We ran DFT (r2SCAN) on the magnesium beryllium selenide MgBeSe2 in Cm (remark: signs depend on the cell's orientation) and found that its piezoelectric charge coefficient d11 is 1.9 pC/N, its piezoelectric charge coefficient d12 is 0.5 pC/N, its piezoelectric charge coefficient d13 is -1.8 pC/N, its piezoelectric charge coefficient d15 is 0.1 pC/N, its piezoelectric charge coefficient d24 is -5.1 pC/N and its piezoelectric charge coefficient d26 is 2.6 pC/N.

When CrSO4·3H2O in Cc is calculated with r2SCAN+U and HSE06 (remark: signs depend on the cell's orientation), the piezoelectric charge coefficient d31 is 2.7 pC/N, the piezoelectric charge coefficient d32 is 2.3 pC/N, the piezoelectric charge coefficient d33 is -7.9 pC/N and the piezoelectric charge coefficient d35 is -8.2 pC/N.